Simulation summary

crystal & space group & system & theory & cell volume per atom [Å³ per atom] \\
\hline
trigonal LiNa$_{3}$S$_{4}$ & P3m1, No. 156 & +2% biaxial strain in the (0001) plane & LDA & 20 \\